Calculated properties

With DFT-r2SCAN, we obtain for Mg diffusing by the vacancy mechanism in zirconium [P6_3/mmc, hexagonal] (on Zr's site, paired with a vacancy of Zr) (remark: not checked against measurements) an activation energy for migration within the (001) plane of 0.82 eV, an upper bound on the barrier to 3D long-range migration, Em of 0.84 eV, a highest transition-state energy among the impurity hops, referenced to the ground-state impurity–vacancy complex of 0.82 eV and a solute–vacancy binding energy (positive = attractive) of 0.03 eV. Calculations on Ge diffusing by the vacancy mechanism in niobium subnitride [P-31m, trigonal] (on Nb's site, paired with a vacancy of Nb) with DFT-r2SCAN (remark: not checked against measurements; activation energies built on it missed their lab check) yield an activation energy for migration within the (001) plane of 3.35 eV, an upper bound on the barrier to 3D long-range migration, Em of 3.36 eV and a highest transition-state energy among the impurity hops, referenced to the ground-state impurity–vacancy complex of 0.85 eV. Calculations on diffusion of the pair of substitutional Cu and a vacancy on Al sites along the Σ3 (112)[1-10] symmetric tilt grain boundary in L12 Al3Sc with DFT-r2SCAN (remark: not checked against measurements) yield a migration energy along [1-10] of 1.15 eV, a migration energy along [11-1] of 1.24 eV, a migration barrier along the easiest direction, referenced to bulk of 0.00 eV and a migration barrier in the easiest direction minus the bulk's, plus the segregation energy of -0.47 eV. Calculations on Os interstitial migration in titanium carbosilicide [P6_3/mmc, hexagonal] with DFT-r2SCAN (remark: not checked against measurements) yield an activation energy for migration within the (001) plane of 1.25 eV, an upper bound on the barrier to 3D long-range migration, Em of 9.41 eV and a solution energy at the highest saddle point, relative to bulk Os of 2.11 eV. Calculations on Ge interstitial migration in tungsten monocarbide [P-6m2, hexagonal] with DFT-r2SCAN (remark: not checked against measurements) yield an activation energy for migration within the (001) plane of 1.57 eV, an upper bound on the barrier to 3D long-range migration, Em of 4.93 eV, a solution energy at the highest saddle point, relative to bulk Ge of 10.68 eV, an energy of the true interstitial relative to the lowest-energy configuration, in which it occupies a host site of 0.07 eV and an Em for the direct interstitial mechanism, solute never residing on a host site of 4.79 eV. Calculations on Cr diffusing by the vacancy mechanism in nickel monoaluminide [Pm-3m, cubic] (on Ni's site, paired with a vacancy of Ni) with DFT-r2SCAN (remark: not checked against measurements; an upper bound; activation energies built on it missed their lab check) yield a 3D migration barrier of 2.89 eV and a highest transition-state energy among the impurity hops, referenced to the ground-state impurity–vacancy complex of 2.28 eV. With DFT-PBEsol, we obtain for diffusion of the pair of substitutional Ti and a vacancy on Rh sites along the Σ5 (310)[001] symmetric tilt grain boundary in CsCl-type RhAl (remark: not checked against measurements) a migration energy along [001] of 1.51 eV. With PBEsol on r2SCAN geometries, we obtain for Ir interstitial migration in titanium monosilicide [Pnma, orthorhombic] (axes b < c < a) (remark: not checked against measurements) a migration energy along [010] of 1.63 eV, a 3D migration barrier of 1.66 eV and a solution energy at the highest saddle point, relative to bulk Ir of 4.82 eV. Calculations on Bi diffusing by the vacancy mechanism in osmium [P6_3/mmc, hexagonal] (on Os's site, paired with a vacancy of Os) with optB86b-vdW on r2SCAN geometries (remark: not checked against measurements) yield an activation energy for migration within the (001) plane of 3.40 eV, an upper bound on the barrier to 3D long-range migration, Em of 3.52 eV, a highest transition-state energy among the impurity hops, referenced to the ground-state impurity–vacancy complex of 0.85 eV and a solute–vacancy binding energy (positive = attractive) of 1.25 eV. Calculations on Au diffusing by the vacancy mechanism in zirconium disilicide [Cmcm, orthorhombic] (on Zr's site, paired with a vacancy of Zr, axes c < a < b) with RPBE on r2SCAN geometries (remark: not checked against measurements; activation energies built on it missed their lab check) yield a migration energy along [100] of 3.41 eV and a highest transition-state energy among the impurity hops, referenced to the ground-state impurity–vacancy complex of 3.41 eV. Calculations on Ga migration by the vacancy mechanism in PtAl2 [Fm-3m] (on Al's site, paired with a vacancy of Al) with RPBE on r2SCAN geometries (remark: not checked against measurements; activation energies built on it missed their lab check) yield a 3D migration barrier of 0.91 eV and a highest transition-state energy among the impurity hops, referenced to the ground-state impurity–vacancy complex of 0.76 eV. Calculations on Pd interstitial migration in hexagonal lanthanum sesquioxide (path: the lowest for long-range travel within one plane, charge +2) with DFT-r2SCAN (remark: not checked against measurements) yield a migration barrier of 1.74 eV. With DFT-r2SCAN, we obtain for Zr diffusing by the vacancy mechanism in hafnium(IV) carbide [Fm-3m, cubic] (on Hf's site, paired with a vacancy of Hf) (remark: not checked against measurements; a lower path may be missing; activation energies built on it missed their lab check) a 3D migration barrier of 4.98 eV and a highest transition-state energy among the impurity hops, referenced to the ground-state impurity–vacancy complex of 4.89 eV. Calculations on diffusion of the pair of substitutional Cl and a vacancy on Si sites in bulk C11b MoSi2 with DFT-r2SCAN (remark: not checked against measurements) yield a migration energy of 1.52 eV. With DFT-PBEsol, we obtain for diffusion of the Si self-interstitial along the coincidence interface of Si-terminated NiSi2(111) with N-terminated TiN(111) (matched at 7:12 surface cells, rotated by 10.9°, TiN strained by -2.8% and -2.8%) (remark: the same calculation in r2SCAN missed its lab check; an idealized interface) a migration energy along [-101] of 1.32 eV and a migration energy along [1-21] of 1.32 eV. Calculations on Fe migration by the interstitial mechanism in TiAlN2 [I41/amd] (an ordered alloy) with optB86b-vdW on r2SCAN geometries (remark: not checked against measurements) yield a migration energy along [100] of 0.89 eV, a 3D migration barrier of 1.06 eV and a solution energy at the highest saddle point, relative to bulk Fe of 7.43 eV.